Computed values

crystal & symmetry & case & functional & remark & maximum host-atom displacement [Å] \\
\hline
Cs$_2$RbAlCl$_6$ & Fm-3m, #225 & neutral chlorine self-interstitial (Cl$_{\mathrm{i}}$), 30-atom cell & HSE & - & 0.810 \\
InAl5N3P3 & P3m1 & neutral N interstitial, 48-atom cell & r²SCAN & - & 1.746 \\
Sr5Tl3 & Fmmm & neutral H interstitial, 32-atom cell & r²SCAN & - & 0.210 \\
AgBiW$_2$O$_8$ & C2/m, #12 & neutral oxygen self-interstitial (O$_{\mathrm{i}}$), 24-atom cell & r²SCAN & - & 0.481 \\
YGa$_5$Al & P4/mmm, #123 & neutral gallium self-interstitial (Ga$_{\mathrm{i}}$), 28-atom cell & r²SCAN & - & 0.800 \\
ZrS$_2$I$_2$ & C2/m, #12 & neutral zirconium on the sulfur site (Zr$_{\mathrm{S}}$) (site 1 of 2), 30-atom cell & r2SCAN+D3(BJ) & - & 1.027 \\
Sr$_3$PbTe$_4$ & Pmmm, #47 & neutral hydrogen at an interstitial site (H$_{\mathrm{i}}$), 32-atom cell & r²SCAN & - & 0.198 \\
Sb$_3$Te$_2$S & P-3m1, #164 & neutral boron at an interstitial site (B$_{\mathrm{i}}$), 48-atom cell & r2SCAN+D3(BJ) & - & 1.424 \\
Cs$_2$MgH$_4$ & I4/mmm, #139 & neutral oxygen at an interstitial site (O$_{\mathrm{i}}$), 63-atom cell & r²SCAN & - & 0.993 \\
Cs$_2$KTiF$_6$ & Fm-3m, #225 & neutral fluorine vacancy (V$_{\mathrm{F}}$), 30-atom cell & GGA-PBEsol & - & 0.058 \\
Ba$_5$Ga$_5$Si & P-6m2, #187 & neutral silicon self-interstitial (Si$_{\mathrm{i}}$), 33-atom cell & r²SCAN & - & 1.080 \\
MgAu$_2$Sn & P4/mmm, #123 & neutral boron at an interstitial site (B$_{\mathrm{i}}$), 32-atom cell & r²SCAN & - & 0.310 \\
GeSi$_{13}$ & R3m, #160 & neutral xenon at an interstitial site (Xe$_{\mathrm{i}}$), 42-atom cell & GGA-PBEsol & - & 1.583 \\
Pd$_5$Al$_3$ & P6$_3$/mcm, #193 & neutral aluminum self-interstitial (Al$_{\mathrm{i}}$), 32-atom cell & r²SCAN & - & 0.318 \\
CaCuF$_6$ & R-3, #148 & neutral hydrogen at an interstitial site (H$_{\mathrm{i}}$), 32-atom cell & r²SCAN & - & 0.353 \\
CuInGa$_4$Se$_8$ & P-42m, #111 & neutral hydrogen at an interstitial site (H$_{\mathrm{i}}$), 28-atom cell & r²SCAN & - & 0.211 \\
PdGa5 & I4/mcm & neutral N interstitial, 24-atom cell & r²SCAN & - & 0.502 \\
Mg$_5$Y & R32, #155 & neutral carbon at an interstitial site (C$_{\mathrm{i}}$), 24-atom cell & r²SCAN & - & 0.146 \\
BaPdSn & P2$_1$3, #198 & neutral hydrogen at an interstitial site (H$_{\mathrm{i}}$), 24-atom cell & r²SCAN & - & 0.220 \\
GeC & P2/m, #10 & neutral germanium vacancy (V$_{\mathrm{Ge}}$) (site 1 of 2), 32-atom cell & r2SCAN+D3(BJ) & - & 0.904 \\
La$_5$Rh$_2$Bi & Fmmm, #69 & neutral bismuth self-interstitial (Bi$_{\mathrm{i}}$), 32-atom cell & r²SCAN & - & 4.057 \\
NbW$_2$Mo$_8$ & C2/m, #12 & neutral carbon at an interstitial site (C$_{\mathrm{i}}$), 33-atom cell & r²SCAN & - & 0.331 \\
YZrP2 & R-3m & neutral P interstitial, 28-atom cell & r²SCAN & - & 0.221 \\
Ag$_2$HgO$_4$ & I4$_1$/a, #88 & neutral oxygen self-interstitial (O$_{\mathrm{i}}$), 28-atom cell & r²SCAN & - & 0.726 \\
Ti$_2$SbS & R3m, #160 & neutral oxygen at an interstitial site (O$_{\mathrm{i}}$), 52-atom cell & r²SCAN & - & 0.140 \\
Ca$_2$VN$_3$ & Cmc2$_1$, #36 & neutral vanadium self-interstitial, 36-atom cell & r²SCAN & - & 2.039 \\
CsKSeF$_6$ & P312, #149 & neutral selenium self-interstitial (Se$_{\mathrm{i}}$), 27-atom cell & r²SCAN & - & 0.428 \\
HfZrTaS6 & P312 & neutral O interstitial, 27-atom cell & r2SCAN+D3(BJ) & - & 0.962 \\
Hg$_2$WO$_4$ & C2/c, #15 & neutral oxygen vacancy (V$_{\mathrm{O}}$) (3-fold site), 28-atom cell & GGA-PBEsol & doubtful: a reported test of magnetic order or of stability may not show what is said of it & 1.028 \\
InGa$_4$PSb$_4$ & R3m, #160 & neutral gallium self-interstitial (Ga$_{\mathrm{i}}$), 30-atom cell & r²SCAN & - & 0.238 \\
Ag3In7Sn2 & P3m1 & neutral H interstitial, 36-atom cell & GGA-PBEsol & - & 0.168 \\
YTaN$_2$O & Pmc2$_1$, #26 & neutral nitrogen vacancy (V$_{\mathrm{N}}$) (site 1 of 2), 40-atom cell & r²SCAN & - & 0.396 \\